Simulation summary

| Formula | Space group | Theory | Mass density [g/cm3] | Energy above the convex hull of competing phases [meV per atom] | Cohesion energy [eV per atom] | DOS at EF [per eV per atom] |
|---|---|---|---|---|---|---|
| tetragonal gallium carbide (Ga5C) | I-4m2 | r2SCAN | 6.11 | 422 | 3.21 | 0.35 |